* amorphous oxide of In and Zn in the atomic ratio 5:1, O atom (bonded to 1 In and 3 Zn; 3.18 Å from the defect) at an O vacancy holding one H (charge +1; as H on metal; the missing O was bonded to 2 In and 1 Zn; nearest metals Zn at 1.9 Å, In at 2.2 Å, In at 2.6 Å, Zn at 2.7 Å and In at 3.3 Å): r2SCAN meta-GGA (remark: such values missed their lab check; a learned potential made the glass; includes a lasting rearrangement of the glass) nuclear quadrupole coupling constant C_Q of ¹⁷O 0.44 MHz, EFG asymmetry parameter η 0.48
* amorphous multicomponent oxide with In, Ga and Zn cations in a mole ratio of 2:1:3, O atom (bonded to 4 Zn; 3.30 Å from the defect) at an O vacancy holding one H (charge -1; as H on metal; the missing O was bonded to 1 Ga and 3 Zn; nearest metals Ga at 1.8 Å, Zn at 1.9 Å, Zn at 2.5 Å, Zn at 2.9 Å and Zn at 3.3 Å): r2SCAN meta-GGA (remark: such values missed their lab check; a learned potential made the glass; it may ionize in a larger cell; metals trap two of the electrons, and in HSE06 such forms are almost never as stable as charge +1) nuclear quadrupole coupling constant C_Q of ¹⁷O 2.75 MHz, EFG asymmetry parameter η 0.31
* a-InGaZnO4 obtained at a quenching rate of 3 K ps⁻¹, O atom (bonded to 3 Ga; 3.29 Å from the defect) at an O vacancy with one H 3.6 Å away (charge -1; as H on metal; the missing O was bonded to 2 In and 1 Zn; the metals nearest to the vacant site are Zn at 1.4 Å, Ga at 1.5 Å, In at 2.4 Å, Zn at 2.9 Å and Zn at 3.5 Å): r2SCAN meta-GGA (remark: such values missed their lab check; a learned potential made the glass; metals trap two of the electrons, and in HSE06 such forms are almost never as stable as charge +1) nuclear quadrupole coupling constant C_Q of ¹⁷O 4.99 MHz, EFG asymmetry parameter η 0.37
* amorphous In-Ga-Zn oxide (In:Ga:Zn = 3:1:1), O atom (bonded to 1 In, 1 Ga and 1 Zn at 1.82 to 2.17 Å), defect-free, quenched sample 6: LAK on r²SCAN geometries (remark: such values missed their lab check; a learned potential made the glass) nuclear quadrupole coupling constant C_Q of ¹⁷O 4.42 MHz
* amorphous Ga-Zn oxide (Ga:Zn = 2:1), O atom (bonded to 3 Ga; 2.92 Å from the defect) at interstitial H (charge -1; as a hydroxyl; nearest metals Ga at 2.5 Å, Ga at 2.7 Å, Ga at 3.1 Å, Ga at 3.3 Å and Ga at 3.3 Å): LAK on r²SCAN geometries (remark: such values missed their lab check; a learned potential made the glass; metals trap two of the electrons; includes a lasting rearrangement of the glass) nuclear quadrupole coupling constant C_Q of ¹⁷O 5.22 MHz
* amorphous In-Ga oxide (In:Ga = 2:1), O atom (neighbours Ga at 1.99 Å (which has 5 O), In at 2.15 Å (5 O), In at 2.19 Å (4 O), In at 2.19 Å (3 O); 2.84 Å from the defect) at an O vacancy holding one H (charge -1; as H on metal; the missing O was bonded to 4 In; nearest metals In at 2.0 Å, In at 2.2 Å, In at 2.4 Å, In at 2.6 Å and Ga at 3.4 Å): LAK on r²SCAN geometries (remark: such values missed their lab check; a learned potential made the glass; it may ionize in a larger cell; metals trap two of the electrons, and in HSE06 such forms are almost never as stable as charge +1; includes a lasting rearrangement of the glass) nuclear quadrupole coupling constant C_Q of ¹⁷O -2.44 MHz, EFG asymmetry parameter η 0.77
* amorphous In-Ga-Zn oxide (In:Ga:Zn = 3:2:1), O atom (bonded to 2 In, 1 Ga and 1 Zn at 1.97 to 2.18 Å), defect-free, quenched sample 5: LAK on r²SCAN geometries (remark: such values missed their lab check; a learned potential made the glass) nuclear quadrupole coupling constant C_Q of ¹⁷O -2.17 MHz
* amorphous multicomponent oxide with In, Ga and Zn cations in a mole ratio of 10:1:1, O atom (bonded to 4 In; 2.94 Å from the defect) at an O vacancy with one H 3.1 Å away (charge -1; as H on metal; the missing O was bonded to 4 In; the metals nearest to the vacant site are In at 1.7 Å, In at 1.9 Å, In at 2.2 Å, In at 3.1 Å and In at 3.7 Å): HSE06 on r²SCAN geometries (remark: such values missed their lab check; a learned potential made the glass; it may ionize in a larger cell; metals trap two of the electrons, and in HSE06 such forms are almost never as stable as charge +1) nuclear quadrupole coupling constant C_Q of ¹⁷O -2.94 MHz
* amorphous In-Ga oxide (In:Ga = 1:2), O atom (bonded to 1 In and 2 Ga at 1.83 to 2.10 Å), defect-free, quenched sample 4: LAK on r²SCAN geometries (remark: such values missed their lab check; a learned potential made the glass) nuclear quadrupole coupling constant C_Q of ¹⁷O 5.53 MHz
* amorphous In-Ga oxide (In:Ga = 1:5), O atom (bonded to 3 Ga; 3.55 Å from the defect) at interstitial H (charge -1; as a hydroxyl; nearest metals Ga at 2.4 Å, Ga at 2.6 Å, Ga at 2.7 Å, Ga at 2.7 Å and Ga at 2.8 Å): r2SCAN meta-GGA (remark: such values missed their lab check; a learned potential made the glass; metals trap two of the electrons, and in HSE06 such forms are almost never as stable as charge +1) nuclear quadrupole coupling constant C_Q of ¹⁷O 4.16 MHz, EFG asymmetry parameter η 0.29
* amorphous oxide of Ga and Zn in the atomic ratio 5:1, O atom (bonded to 3 Ga; 3.33 Å from the defect) at interstitial H (charge -1; as a hydroxyl; nearest metals Ga at 2.4 Å, Ga at 2.5 Å, Ga at 2.5 Å, Ga at 2.6 Å and Zn at 2.6 Å): LAK on r²SCAN geometries (remark: such values missed their lab check; a learned potential made the glass; metals trap two of the electrons; includes a lasting rearrangement of the glass) nuclear quadrupole coupling constant C_Q of ¹⁷O 4.78 MHz
* amorphous multicomponent oxide with In, Ga and Zn cations in a mole ratio of 1:4:1, O atom (bonded to 3 Ga at 1.86 to 2.07 Å), defect-free, melt-quenched sample 4: LAK on r²SCAN geometries (remark: such values missed their lab check; a learned potential made the glass) nuclear quadrupole coupling constant C_Q of ¹⁷O 5.43 MHz
* amorphous multicomponent oxide with In, Ga and Zn cations in a mole ratio of 1:1:2, O atom (bonded to 2 Ga and 1 Zn at 1.85 to 2.06 Å), defect-free, melt-quenched sample 7: LAK on r²SCAN geometries (remark: such values missed their lab check; a learned potential made the glass) nuclear quadrupole coupling constant C_Q of ¹⁷O 4.11 MHz
* amorphous oxide of In and Zn in the atomic ratio 2:1, O atom (bonded to 3 In and 1 Zn; 3.69 Å from the defect) at interstitial H (charge +1; as a hydroxyl; nearest metals In at 2.6 Å, In at 2.6 Å, In at 2.9 Å, In at 3.4 Å and In at 3.5 Å): HSE06 on r²SCAN geometries (remark: such values missed their lab check; a learned potential made the glass) nuclear quadrupole coupling constant C_Q of ¹⁷O -1.63 MHz
* amorphous Ga-Zn oxide (Ga:Zn = 1:1), O atom (bonded to 1 Ga and 2 Zn; 2.72 Å from the defect) at interstitial H (charge +1; as a hydroxyl; nearest metals Zn at 2.5 Å, Ga at 2.5 Å, Ga at 2.5 Å, Ga at 2.6 Å and Zn at 2.8 Å): r2SCAN meta-GGA (remark: such values missed their lab check; a learned potential made the glass; includes a lasting rearrangement of the glass) nuclear quadrupole coupling constant C_Q of ¹⁷O 3.79 MHz, EFG asymmetry parameter η 0.42
* amorphous multicomponent oxide with In, Ga and Zn cations in a mole ratio of 2:3:1, O atom (neighbours Ga at 1.79 Å (which has 4 O), In at 2.01 Å (5 O), Zn at 2.03 Å (5 O); 2.15 Å from the defect) at an O vacancy holding one H (charge +1; as H on metal; the missing O was bonded to 2 In and 2 Ga; nearest metals In at 2.1 Å, Ga at 2.2 Å, Ga at 2.4 Å, In at 2.5 Å and Zn at 2.9 Å): LAK on r²SCAN geometries (remark: such values missed their lab check; a learned potential made the glass) nuclear quadrupole coupling constant C_Q of ¹⁷O -4.09 MHz, EFG asymmetry parameter η 0.80